Calculated properties

## Sn2Si5C (Cm)
GGA-PBEsol results
polycrystalline shear wave velocity: 3.595 km s⁻¹
ΘD (elastic): 437.6 K

## Sr2YScAg2S2Se4 (C2/m)
r2SCAN meta-GGA results
polycrystalline shear wave velocity: 2.365 km s⁻¹
ΘD (elastic): 272.2 K

## Ba4SnGeO8 (Pm)
rigid-ion Morse (force field) results
polycrystalline shear wave velocity: 1.874 km s⁻¹
ΘD (elastic): 234.0 K

## Sr4CdInAg8Ga6 (#121)
PET-OMat-S (machine-learned potential) results
polycrystalline shear wave velocity: 1.376 km s⁻¹
ΘD (elastic): 161.8 K